Task: estimate the HSE06 result for Sr4Zr3TiO12 (P21).
Answer: theoretical band gap 4.65 eV

Q: What does r2SCAN+rVV10 give for MgCdGe2As4 (I-4)?
A: The theoretical band gap is 0.78 eV.